First-principles data

We ran r2SCAN+D3(BJ) on Li3BrI2 (space group I4/mmm, #139) and found that its mean electronic relative permittivity is 3.580, its long-wavelength refractive index (mean over directions) is 1.892 and its birefringence (extraordinary less ordinary index) is -0.017.
We ran DFT (PBEsol) on NbVAu2 (space group P4/mmm, #123) (-1.5% biaxial strain in the (110) plane) (remark: without LO-TO splitting) and found that its highest zone-center phonon is 224 cm-1.
When Zn2HgGe3As6 (space group C2, #5) is calculated with HSE06 hybrid DFT, the formation energy is -0.12 eV/atom.
When LiAgAl2Te4 (space group I-4, #82) is calculated with PET-MAD-S 1.6 (machine-learned potential), the bulk modulus is 37 GPa.
We ran r2SCAN meta-GGA on LaGd3Y4Bi4 (space group C2/m, #12) and found that its magnetic moment is 2.16 μB/atom.
We ran MACE-MPA-0+D3(BJ) (machine-learned potential) on Ca2Al2Se5 (space group P-3m1, #164) (+1.5% biaxial strain in the (0001) plane, other dimensions held) and found that its lowest optical phonon at the zone centre (negative if imaginary) is 33.07 cm⁻¹.
We ran r2SCAN meta-GGA on ScGaAlN3 (space group P3m1, #156) and found that its lowest optical phonon at the zone centre (negative if imaginary) is 141.3 cm⁻¹, its mean lattice thermal conductivity at 300 K is 11.00 W/(m K), its lattice thermal conductivity across the c axis at 300 K is 12.07 W/(m K), its lattice thermal conductivity along the c axis at 300 K is 8.849 W/(m K) and its mean lattice thermal conductivity at 300 K with a single isotope of each element is 11.04 W/(m K).
When KRbIn2As2O (space group Cm, #8) (+0.75% shear strain between [010] and [100]) is calculated with PET-MAD-S 1.6 (machine-learned potential) (remark: without LO-TO splitting), the highest zone-center phonon is 583 cm-1.
We ran DFT (PBEsol) on Er2ScInO (space group P4/mmm, #123) (remark: doubtful) and found that its formation energy is -1.58 eV/atom.
We ran PBEsol+D3(BJ)-ATM on Cs2SnCl4I2 (space group I4/mmm) and found that its volume is 32.4 Å³/atom.
We ran r2SCAN+D3(BJ) on BeCdSe2 (space group Pna21, #33) and found that its mean electronic relative permittivity is 6.078 and its long-wavelength refractive index (mean over directions) is 2.465.
We ran GFN1-xTB (tight binding) on wurtzite GaAs (space group P63mc) (+3% biaxial strain in the (11-20) plane) and found that its lowest optical phonon at the zone centre (negative if imaginary) is 50.60 cm⁻¹.